| Compound | Space group | System | Theory | Remark | Result |
|---|---|---|---|---|---|
| LaRhPdP2 | P4/nmm | (100) surface, 8.4 Å film | HSE06 hybrid DFT | - | density of states within about 0.2 eV of the Fermi level 0.420 states/eV per atom |
| Cs2LiAgTiTe4 | P2 | - | r2SCAN meta-GGA | doubtful | electron effective mass 1.38 electron masses |